DFT results

crystal  symmetry  method  formation energy [eV atom⁻¹]
ordered Mg0.25Cd0.75Te  I-42m, #121  r²SCAN  -0.69
Mg2Cd2HgSe5  Imm2  DFT-LDA  -0.71